Calculated properties

r2SCAN predicts that an extra Na atom in organosilicate glass (SiCOH), CH2 bridge fraction 25% (net charge +1, Fermi energy at midgap, cell average over ground-state sites) (remark: not checked against measurements; the glass is a bond-switching model) has a solution energy (against bulk Na) of -1.15 eV and a solution energy (against a free Na atom) of -2.23 eV.